First-principles data

ordered Zn₀.₅Cd₀.₅Ga₀.₅Al₁.₅O₄ (#160), +0.75% biaxial strain in the (0001) plane
functional: DFT-r2SCAN
hole conductivity effective mass (directional harmonic mean): 1.680 mₑ

Sb₂Se₂Te, 2D form
functional: DFT-r2SCAN
hole conductivity effective mass (directional harmonic mean): 0.668 mₑ

ordered Ta₀.₅Nb₀.₅SbO₅ (#6)
functional: DFT-PBEsol
hole conductivity effective mass (directional harmonic mean): 1.814 mₑ

ordered Mg₀.₅Zn₀.₅O (#8), at 12 GPa
functional: DFT-PBEsol
hole conductivity effective mass (directional harmonic mean): 0.915 mₑ

BaAl₂SnO₆ (#146)
functional: DFT-PBEsol
hole conductivity effective mass (directional harmonic mean): 1.341 mₑ

W3MoSe8 (Pmm2), at 1.5 GPa
functional: PBE+D3(BJ)
hole conductivity effective mass (directional harmonic mean): 0.821 mₑ

Sn₂HfGeP₄ (#8)
functional: DFT-PBE
hole conductivity effective mass (directional harmonic mean): 0.824 mₑ

ordered LiTa₀.₅Nb₀.₅O₃ (#148)
functional: rSCAN
hole conductivity effective mass (directional harmonic mean): 1.723 mₑ

SiC (P-6m2), -2% uniaxial strain along [1-100]
functional: r2SCAN+rVV10
remark: doubtful
hole conductivity effective mass (directional harmonic mean): 0.767 mₑ
measured: unstrained SiC (α, hexagonal, P63mc): hole mass 1 m_e

BiSeBr (#62)
functional: DFT-r2SCAN
hole conductivity effective mass (directional harmonic mean): 0.614 mₑ

ordered Ba₀.₅Sr₀.₅HfO₃ (#123), +2% uniaxial strain along [001], other dimensions held
functional: DFT-PBEsol
remark: doubtful
hole conductivity effective mass (directional harmonic mean): 1.238 mₑ

GeSiO4 (P21/c), +1% uniaxial strain along [010], other dimensions held
functional: PW91
remark: doubtful: the differences between the cells may be largely numerical noise or rounding
hole conductivity effective mass (directional harmonic mean): 1.313 mₑ

ordered Ge₀.₂₅Si₀.₇₅ (#25), at 1 GPa
functional: DFT-PBEsol
hole conductivity effective mass (directional harmonic mean): 0.186 mₑ

ordered W₀.₇₅Mo₀.₂₅SSe (#156), -2% biaxial strain in the (0001) plane
functional: PBE+D3(BJ)
remark: doubtful
hole conductivity effective mass (directional harmonic mean): 0.889 mₑ

HfSSe (P3m1), -1.5% biaxial strain in the (0001) plane
functional: r2SCAN+D3(BJ)
hole conductivity effective mass (directional harmonic mean): 0.271 mₑ
strain energy E_s: 5.917 meV/atom
average in-plane normal stress (+ tensile, − compressive): -2.639 GPa

ordered Sc₀.₅In₀.₂₅Al₀.₂₅N (#10)
functional: WC
remark: doubtful
hole conductivity effective mass (directional harmonic mean): 0.687 mₑ